First-principles data

Ca6Zn5Ga (010) surface (space group Cmmm, #65), 7.6 Å thick
functional: SG4
remark: doubtful
electronic density of states near the Fermi level (within about 0.2 eV): 0.859 states/eV per atom

Fe2PtNi (100) surface (space group I-4m2, #119), 5.5 Å thick
functional: DFT-PBEsol
electronic density of states near the Fermi level (within about 0.2 eV): 1.075 states/eV per atom
degree of spin polarisation around E_F: -61.90 %
maximum local spin moment: 3.025 μB

CaAu2In2 (space group I4/mmm), (100) surface, 4.3 Å film
functional: HISS
electronic density of states near the Fermi level (within about 0.2 eV): 0.524 states/eV per atom

Sc2AgGa2 (010) surface (space group C2/m, #12), 6.3 Å thick
functional: DFT-r2SCAN
electronic density of states near the Fermi level (within about 0.2 eV): 0.910 states/eV per atom